Computed values

crystal	symmetry	case	theory	remark	result
SrLaIr₄Ge₄	#123	-	r2SCAN+SOC	-	electronic density of states near the Fermi level (within about 0.4 eV) 0.356 states/eV per atom
KAuS₃	#15	V_{K}⁰ center, simulation box of 30 atoms	DFT (LDA)	-	calculated largest energy gap near the Fermi level 1.555 eV; calculated energy separation between the highest filled and lowest empty states 0.000 eV
GaIn₂N₃	#44	-	DFT (PBEsol)	doubtful: it relaxed to a cell whose proportions differ from the given one's by over 8%	volume per atom 14 Å3/atom
VPd₁₂Ag₃	#123	neutral vanadium-on-Ag antisite (site 1 of 2), 32-atom simulation cell, with respect to the elemental phases	DFT (r2SCAN)	doubtful: the cells may be in different spin or electronic states, so their differences needn't come from the stated change	E_form -1.0 eV